[optB88-vdW//r²SCAN+rVV10] bare molybdenum(110), reaction TaCl5 → TaCl4* + Cl* at a full inhibitor layer of aniline (bound by aniline → C6H6N* + ½ H2; 2.6 per nm²), surface cell area 1.54 nm² (remark: not checked against measurements; the inhibitors move aside, over an unknown barrier): reaction energy to the adsorbed products, relative to the separated reactants = -0.50 eV
[RPBE//rev-vdW-DF2] HCOOH* + O* → HCOO* + OH* over Ru(0001) at an O precoverage of 11.8 per nm², supercell area of 1.02 nm² (remark: not checked against measurements): reaction energy E_rxn, non-interacting separate adsorbates = 0.08 eV
[RPBE//rev-vdW-DF2] the reaction Ti(N(CH3)2)(Cp)* → Ti(N(CH3)2)* + (Cp)* on N/Ti-terminated TiN(100) (remark: this method puts whole depositions too far uphill): reaction energy E_rxn, non-interacting separate adsorbates = 2.19 eV
[r²SCAN+rVV10//rev-vdW-DF2] reaction NiO(dmap)* → Ni(dmap)* + O* on Ni(111), dmap: 1-dimethylamino-2-propoxide (remark: this method puts whole depositions too far uphill): reaction energy E_rxn, non-interacting separate adsorbates = 0.26 eV
[RPBE//rev-vdW-DF2] scission of surface-bound CH₃NC(CH₃)(O)NCH₃ into surface-bound CH₃NC(CH₃)O and CH₃N on Ir(111) (remark: not checked against measurements): reaction energy E_rxn, non-interacting separate adsorbates = -1.95 eV
[optB88-vdW//rev-vdW-DF2] surface reaction SiFI* → SiI* + F* on the Ni-terminated δ-Ni₂Si(100) surface (axes b < a < c) (remark: not checked against measurements; an adsorbate has partly split; a bond is so stretched that an adsorbate may be little more than its pieces): reaction energy E_rxn, non-interacting separate adsorbates = 0.76 eV
[optB88-vdW//r²SCAN+rVV10] hydroxylated monoclinic ZrO2(-111), with 4.5 bridging OH per nm², reaction [C2H3O2]* + MoO2Cl2 → Cl* + [C2H3O2]MoO2Cl* at a full inhibitor layer of acetic acid (bound by AcOH + OH* → C2H3O2* + H2O; 4.5 per nm²), less one molecule per cell,, 1.33 nm² cell (remark: not checked against measurements; in the adsorbed product the ligand only bridges to the surface): reaction energy to the adsorbed products, relative to the separated reactants = -0.57 eV
[r²SCAN+rVV10] vitreous Zr₂Al₂O₇, reaction Al-O + HF → Al-F + H-O of one molecule with one Al-O bond, lowest of all such bonds tested (remark: this method missed its lab check on reaction energies; a learned potential made the glass; the search is unsure in glasses with a metal; the attacked bond doesn't fully break): ΔE_r with respect to the isolated gas molecule and the empty glass host (exothermic if < 0) = -1.34 eV
[r²SCAN+rVV10] amorphous SiO₂ surface with an OH density of 4.1 nm⁻², reaction C4H10O3P* + H* → BuPO3H2 at a full inhibitor layer of butylphosphonic acid (bound by BuPO3H2 + OH* → PC4H10O3* + H2O; 3.4 per nm²), surface cell area 1.45 nm² (remark: this method missed its lab check on layers' densities and losses; one patch of a glass that a learned potential made; other bonds change too; the slab has a lower form): reaction energy with products adsorbed = 0.99 eV, ΔE_rxn to the separated products = 3.76 eV, product desorption energy = 2.77 eV
[rev-vdW-DF2//r²SCAN+rVV10] amorphous Si₂N₂O surface terminated with 1.7 NH₂, 3.4 OH and 3.4 NH groups per nm², reaction NH2* + BuSH → SBu* + NH3 (BuSH = butanethiol), surface cell area 1.18 nm² (remark: not checked against measurements; its edge-sharing tetrahedra may be unusually reactive; one patch of a glass that a learned potential made; the slab has a lower form): ΔE, separated reactants → separated products = -0.20 eV
[r²SCAN+rVV10//rev-vdW-DF2] the reaction Al(CH3CH(CH2)CH3)F2* → AlF2* + CH3CH(CH2)CH3* on Al/Ir-terminated IrAl(110) (remark: this method puts whole depositions too far uphill): reaction energy E_rxn, non-interacting separate adsorbates = -0.25 eV
[rev-vdW-DF2] the reaction CH3NCH* → CH3N* + CH* on Al-terminated Al3Ti(110) (remark: not checked against measurements): reaction energy E_rxn, non-interacting separate adsorbates = -0.99 eV
[r²SCAN+rVV10] strained Si₀.₅Ge₀.₅(001)-(2×1):H, lattice-matched in plane to Si (strain −2.0%), reaction H(g) + H* → H2(g) (abstraction by a radical) at a surface Si atom, 2.36 nm² supercell (remark: not checked against measurements; one random arrangement of the alloy): energy of reaction between isolated reactants and isolated products = -1.15 eV, energy change from separated reactants to products still adsorbed on the surface = -1.18 eV, E_des of the gaseous product = 0.02 eV
[rev-vdW-DF2] reaction AlH(N(CH3)2)2* → Al(N(CH3)2)2* + H* on Al/Sc-terminated Al3Sc(111) (remark: this method puts whole depositions too far uphill): reaction energy E_rxn, non-interacting separate adsorbates = -0.11 eV
[optB88-vdW//rev-vdW-DF2] the reaction SiHBr* → SiH* + Br* on Si-terminated TiSi(210) (axes b < c < a) (remark: not checked against measurements): reaction energy E_rxn, non-interacting separate adsorbates = -0.02 eV
[rev-vdW-DF2] surface reaction Ti(CH₃C(CH₂)CH₃)(CH₃)Cl₂(ads) → Ti(CH₃)Cl₂(ads) + CH₃C(CH₂)CH₃(ads) on Al-terminated γ-TiAl(110) (remark: this method puts whole depositions too far uphill): reaction energy E_rxn, non-interacting separate adsorbates = 0.00 eV
[rev-vdW-DF2 on r²SCAN+rVV10 geometries] organosilicate glass (SiCOH) with two methyl groups to three Si (modelled as Si27C18O45H54), reaction Si-CH3 + HF → Si-F + CH4 of one molecule with one Si-CH3 bond, at one 1.84 Å bond picked as typical, with the attacked Si bonded to 3 O and 1 C, and the leaving C to 3 H and 1 Si at angles of 110°, 111° and 111° to the bond (remark: the same calculation in r2SCAN+rVV10 missed its lab check on reaction energies; the glass is a bond-switching model): reaction energy (relative to the gas-phase molecule and pristine glass, by-product in the gas phase, negative if exothermic) = -1.31 eV
[r²SCAN+rVV10//rev-vdW-DF2] reaction SiBr2N(CH3)2* → SiBrN(CH3)2* + Br* on Si-terminated ZrSi2(021) (axes c < a < b) (remark: not checked against measurements): reaction energy E_rxn, non-interacting separate adsorbates = -0.88 eV
[rev-vdW-DF2//r²SCAN+rVV10] amorphous HfO2 with 6.7 OH per nm², reaction O-H* + Hf(MeCp)2Me2 → O-Hf(MeCp)Me2* + MeCpH (Hf(MeCp)2Me2 = dimethylbis(methylcyclopentadienyl)hafnium) at a full inhibitor layer of butanethiol (bound by BuSH + OH* → C4H9S* + H2O; 3.3 per nm²), 1.19 nm² cell (remark: not checked against measurements; a surface atom is drawn up, over an unknown barrier; one patch of a glass that a learned potential made; the separated products may be too high): ΔE, separated reactants → separated products = 1.11 eV
[r²SCAN+rVV10] amorphous Al2O3 with 7.2 OH per nm², reaction MeSH → SMe* + H* (by S-H scission; MeSH = methanethiol), 1.11 nm² cell (remark: not checked against measurements; one patch of a glass that a learned potential made; the slab has a lower form): reaction energy to the adsorbed products, relative to the separated reactants = -0.39 eV
[RPBE//r²SCAN+rVV10] clean (001) surface of C54-type TiSi₂, reaction AcOH → OAc* + H* (by O-H scission, with further changes of bonds; AcOH = acetic acid), surface cell area 1.57 nm² (remark: not checked against measurements; other bonds change too; the slab has a lower form): reaction energy to the adsorbed products, relative to the separated reactants = -1.39 eV
[r²SCAN+rVV10//rev-vdW-DF2] the reaction cyclo[CCCHCHCH]* → CHCHCHCC* on Ni/Si-terminated NiSi(111) (remark: not checked against measurements): reaction energy E_rxn, non-interacting separate adsorbates = 0.67 eV
[r²SCAN+rVV10//rev-vdW-DF2] MoO(NH)(OH)* → MoO(H₂O)N* on the Mo/N-terminated β-Mo₂N(001) surface (remark: this method puts whole depositions too far uphill): reaction energy E_rxn, non-interacting separate adsorbates = 1.08 eV
[optB88-vdW//r²SCAN+rVV10] H-terminated Si(100)-(2×1), one H per surface dimer atom, reaction Si-H* + MoOF4 → Si-(MoOF4·H)*, surface cell area 1.18 nm² (remark: not checked against measurements): reaction energy to the adsorbed products, relative to the separated reactants = -0.07 eV